G₀W₀@r2SCAN gives TlDyS2 in R-3m (remark: 4f levels left out) a theoretical excess of the least direct gap over the band gap by G0W0, before the exciton of 1.32 eV. PBEsol predicts that the (0001) TiGa4C4 surface in P-3m1 has a surface energy of 0.50 J/m². HSE06 gives AgZnGaS3 in Cm an energy of the cheapest swap of two unlike atoms of 0.20 eV. r2SCAN predicts that ScInN2 in Pna21 has a shear modulus of 48 GPa and a Young's modulus of 129 GPa. r2SCAN predicts that the (311) Ti5O surface in C2/c has an adsorption energy of CO by r2SCAN of -4.484 eV. r2SCAN+rVV10 gives Rb4OBr2 in P-62m a bulk modulus of 17 GPa. a hydrogen-like model (on r2SCAN+rVV10's band mass) predicts that Ga_Sn in Zn2Sn2Sb3As in C2 (remark: a hydrogen-like estimate) has a defect's acceptor level, above the valence-band top of 0.02 eV and a defect's deepest level, from the nearer band edge of 0.02 eV. G₀W₀@r2SCAN (with r2SCAN's spin-orbit coupling added) predicts that BaSn3S4 in Pm has a theoretical least direct gap by G0W0 with spin-orbit coupling of 1.51 eV and a theoretical excess of the least direct gap over the band gap by G0W0 with spin-orbit coupling of 0.00 eV. r2SCAN gives Dy2InSi2 in Pbam (remark: 4f moments left out) a net moment of 0.00 μB per atom. r2SCAN predicts that SrAl3 in P6_3/mmc has a net moment of 0.00 μB per atom. r2SCAN predicts that VCoSn4 in I422 has a mean energy of a set of vacancies of 1.12 eV. r2SCAN+rVV10 predicts that the (211) Sc4As2O surface in I4/mmm has a surface energy of 1.12 J/m².